Simulation summary

Formula  Symmetry  Case  Theory  Remark  Result
Ag2HgSnSeS3  Cm  sulfur monovacancy, Wyckoff 4b, (x, y, z) = (0.36, 0.26, 0.24)  r²SCAN+rVV10 with HSE06 band edges  further charges may be stable  transition level (0/2+) above Ev 0.23 eV; transition level (0/2+) below Ec 0.57 eV
ordered zinc-blende Si0.5Ge0.5  -  migration of the antimony interstitial, 1- charge state  RPA+ on r²SCAN's orbitals  r2SCAN's gap at that k-point is only 0.23 eV in one structure, and the RPA is unsure at small gaps; r2SCAN's own value at that k-point differs by 0.68 eV from that with the cell's usual sampling, so the defect's levels disperse or its state differs  migration energy barrier Em within the (1 -1 -1) plane 0.93 eV
zircon ScVO4  -  vanadium antisite on the scandium site, optimal growth conditions for forming the defect  r²SCAN with HSE06 band edges  further charges may be stable  formation energy (charge +2, Fermi level at VBM) -2.85 eV; formation energy (charge +1, Fermi level at VBM) -1.31 eV; formation energy (charge 0, Fermi level at VBM) 0.94 eV
NbFeSb half-Heusler(111)  -  Sb termination above Fe, from the bulk band edges  r2SCAN  -  electron affinity χ 4.18 eV